Computed values

Q: What does GGA-PBEsol give for a (110) film of YSi2 (about 8 Å thick, with Lu for the outermost Y)?
A: The electron work function is 4.0 eV.

Task: estimate the r²SCAN result for Mg5PdAg4(110) (No. 123) (9.2 Å thick).
Answer: electron work function 4.1 eV

Task: estimate the GGA-PBEsol result for Be2Hf(11-20) (No. 191) (7.5 Å thick).
Answer: electron work function 4.3 eV

Task: estimate the HSE result for a (10-10)-oriented film of TiV2 (approximately 13 Å thick, with Nb on the outermost V sites).
Answer: electron work function 3.9 eV

Q: What does r²SCAN give for Ir2PdGa3(110) (No. 123) (4.1 Å thick)?
A: The electron work function is 5.0 eV.

Q: What does BEEF-vdW give for Ca2PdAu(110) (No. 225) (10.0 Å thick)?
A: The electron work function is 3.0 eV.

Q: What does HSE give for Ag2H2F5(010) (No. 71) (7.2 Å thick) (remark: doubtful)?
A: The electron work function is 7.9 eV.

Q: What does r²SCAN give for the (101) surface of CoPd4Al5 (P4/mmm) (5.8 Å film) (remark: doubtful)?
A: The electron work function is 4.2 eV.

Q: What does HSE give for CaMg3Zn(010) (No. 11) (8.5 Å thick)?
A: The electron work function is 3.4 eV.

Q: What does vdW-DF3-opt2 give for Ti5RhSb2(101) (No. 140) (11.5 Å thick)?
A: The electron work function is 4.1 eV.

Q: What does r²SCAN give for a (11-20)-oriented film of Ru2Co2NiAl5 (~8 Å thick, indexed on the ordered crystal's axes, outermost Al replaced by Cu) (remark: doubtful)?
A: The electron work function is 4.8 eV.

Task: estimate the GGA-PBEsol result for a (110)-oriented film of La3PdZn (~10 Å thick, indexed on the ordered crystal's axes, outermost La replaced by Ce).
Answer: electron work function 3.1 eV

Task: estimate the GGA-PBEsol result for HfZrBi(010) (No. 62) (7.8 Å thick).
Answer: electron work function 3.6 eV

Q: What does GGA-PBEsol give for MgCoO3(0001) (No. 148) (4.5 Å thick)?
A: The electron work function is 3.6 eV.

Q: What does DFT-LDA give for the (001) surface of IrBiP (P21/c) (8.8 Å film)?
A: The electron work function is 4.8 eV.

Q: What does vdW-DF2 give for Zr2AgAl(100) (No. 139) (8.6 Å thick)?
A: The electron work function is 3.5 eV.